Calculated properties

DFT (PBEsol) run on cubic ordered Mg0.25Zn0.75O (Pm-3m) finished: E_form = -1.7 eV/atom
DFT (PBEsol) run on orthorhombic In4AgCo6Pd (Pmm2) (remark: doubtful: it includes the strain energy of another functional's geometry) finished: E_form = 0.2 eV/atom
PBE+D2 run on Li3NbS4 (P-43m) finished: E_form = -1.2 eV/atom
DFT (PBEsol) run on triclinic ZrHf2Si3O12 (P1) finished: E_form = -3.0 eV/atom